First-principles data

Crystal & Case & Method & Remark & Result \\
\hline
diamond (C) & substitutional Hg atom (Hg_{C}), charge 0, spin 1, about C2v symmetry, nucleus: C with 4 C at 1.53 to 1.58 Å, 3.8 Å from the atom with the most spin, mean of 2 alike & r²SCAN on HSE06 geometries & in a test radical the isotropic part was over 25% off the all-electron value & A_iso(¹³C) 6.76 MHz; ¹³C anisotropic hyperfine parameter b (A∥ = a + 2b) 0.58 MHz \\
4H-SiC & Ir atom occupying a Si lattice site (Ir_{Si}), 4H polytype, charge 0, spin 1/2, on the hexagonal site of Si, about Cs symmetry, nucleus: C with 4 Si at 1.87 to 1.88 Å, 4.79 Å from the atom with the most spin & HSE06 & - & A_iso(¹³C) 10.8 MHz; ¹³C anisotropic hyperfine parameter b (A∥ = a + 2b) 1.23 MHz; ∫(ρ↑ − ρ↓) dV over the atom's Voronoi cell 0.013 electrons; s-projected spin magnetization within the atom's PAW sphere 0.002 electrons; N_p↑ − N_p↓ in the atom's PAW sphere 0.006 electrons \\